Simulation summary

Calculations on the protonolysis reaction BCl3(g) + HBr(g) → BBrCl2(g) + HCl(g) with transition-state theory with Eckart tunneling on PW6B95-D3(BJ)//ωB97X-D3(BJ) (remark: the same calculation in ωB97M-V missed its lab check on rates) yield a common logarithm of the high-pressure limiting rate coefficient in cm³ molecule⁻¹ s⁻¹ at 100 °C of -26.0, a common logarithm of the high-pressure limiting rate coefficient in cm³ molecule⁻¹ s⁻¹ at 200 °C of -23.2, a common logarithm of the high-pressure limiting rate coefficient in cm³ molecule⁻¹ s⁻¹ at 300 °C of -21.3 and a common logarithm of the high-pressure limiting rate coefficient in cm³ molecule⁻¹ s⁻¹ at 400 °C of -19.9. With transition-state theory with Eckart tunneling on ωB97M-V//ωB97X-D3(BJ), we obtain for the gas-phase protolysis WH2Cp2 + CH3CH2OH → WH2(CH3CH2O)Cp + CpH (remark: this method missed its lab check on rates; part of the path wasn't followed, so the barrier may be higher) a common logarithm of the high-pressure limiting rate coefficient in cm³ molecule⁻¹ s⁻¹ at 100 °C of -36.2, a common logarithm of the high-pressure limiting rate coefficient in cm³ molecule⁻¹ s⁻¹ at 200 °C of -31.8, a common logarithm of the high-pressure limiting rate coefficient in cm³ molecule⁻¹ s⁻¹ at 300 °C of -28.9 and a common logarithm of the high-pressure limiting rate coefficient in cm³ molecule⁻¹ s⁻¹ at 400 °C of -26.8. With transition-state theory with Eckart tunneling on PBE0-D3(BJ)//ωB97X-D3(BJ), we obtain for the gas-phase abstraction Ir(cod)Cp + CH3 → Ir(cyclo[CH2CH2CHCHCH2CHCHCH])Cp + CH4 (cod: 1,5-cyclooctadiene) (remark: not checked against measurements) a common logarithm of the high-pressure limiting rate coefficient in cm³ molecule⁻¹ s⁻¹ at 100 °C of -15.8, a common logarithm of the high-pressure limiting rate coefficient in cm³ molecule⁻¹ s⁻¹ at 200 °C of -15.4, a common logarithm of the high-pressure limiting rate coefficient in cm³ molecule⁻¹ s⁻¹ at 300 °C of -15.0 and a common logarithm of the high-pressure limiting rate coefficient in cm³ molecule⁻¹ s⁻¹ at 400 °C of -14.7. With transition-state theory with Eckart tunneling on r²SCAN-D4//ωB97X-D3(BJ), we obtain for the gas-phase abstraction ScCp2Cl + SiCl3 → ScCp2 + SiCl4 (remark: not checked against measurements; in ωB97M-V at 300 °C it's limited by the products' separation, so only an upper bound; overstated, as the saddle lies below the reactants) a common logarithm of the high-pressure limiting rate coefficient in cm³ molecule⁻¹ s⁻¹ at 100 °C of -16.9, a common logarithm of the high-pressure limiting rate coefficient in cm³ molecule⁻¹ s⁻¹ at 200 °C of -15.6, a common logarithm of the high-pressure limiting rate coefficient in cm³ molecule⁻¹ s⁻¹ at 300 °C of -14.7 and a common logarithm of the high-pressure limiting rate coefficient in cm³ molecule⁻¹ s⁻¹ at 400 °C of -14.2.